Simulation summary

## rubidium hexafluorouranate(IV) (P-62m)
SevenNet-0 (machine-learned potential) results
elastic constant C44: 12.23 GPa
Poisson's ratio (Hill average): 0.323
longitudinal speed of sound in a polycrystal: 3.454 km/s
transverse speed of sound in a polycrystal: 1.765 km/s
elastic Debye temperature: 226.6 K

## InTi4CN2 (P-6m2)
MACE-MPA-0 (machine-learned potential) results
elastic constant C44: 79.66 GPa
Poisson's ratio (Hill average): 0.282
longitudinal speed of sound in a polycrystal: 7.667 km/s
transverse speed of sound in a polycrystal: 4.222 km/s
elastic Debye temperature: 606.3 K

## Ga2Ir3Ta (P4/mmm), 5 GPa
PET-MAD-S 1.6 (machine-learned potential) results
elastic constant C44: 116.9 GPa
Poisson's ratio (Hill average): 0.304
longitudinal speed of sound in a polycrystal: 4.736 km/s
transverse speed of sound in a polycrystal: 2.512 km/s
elastic Debye temperature: 344.8 K

## MnPt9Au2 (P4/mmm)
PET-OMat-S (machine-learned potential) results
elastic constant C44: 57.09 GPa
Poisson's ratio (Hill average): 0.396
longitudinal speed of sound in a polycrystal: 3.609 km/s
transverse speed of sound in a polycrystal: 1.499 km/s
elastic Debye temperature: 201.2 K

## Sn2Ag5 (P4/mmm)
MACE-MPA-0 (machine-learned potential) results
elastic constant C44: 26.63 GPa
Poisson's ratio (Hill average): 0.431
longitudinal speed of sound in a polycrystal: 2.826 km/s
transverse speed of sound in a polycrystal: 0.986 km/s
elastic Debye temperature: 120.5 K

## Ta4TiCrFe2 (P4/mmm)
MACE-MPA-0 (machine-learned potential) results
elastic constant C44: 84.48 GPa
Poisson's ratio (Hill average): 0.336
longitudinal speed of sound in a polycrystal: 5.149 km/s
transverse speed of sound in a polycrystal: 2.557 km/s
elastic Debye temperature: 344.2 K

## FeLiF6 (R-3)
PBEsol results
elastic constant C44: 4.73 GPa
largest spin moment on one atom: 2.324 μB
longitudinal speed of sound in a polycrystal: 2.411 km/s
transverse speed of sound in a polycrystal: 1.345 km/s
elastic Debye temperature: 187.5 K

## SnNiCo (P-62m)
MACE-MPA-0 (machine-learned potential) results
elastic constant C44: 44.49 GPa
Poisson's ratio (Hill average): 0.376
longitudinal speed of sound in a polycrystal: 4.554 km/s
transverse speed of sound in a polycrystal: 2.031 km/s
elastic Debye temperature: 281.4 K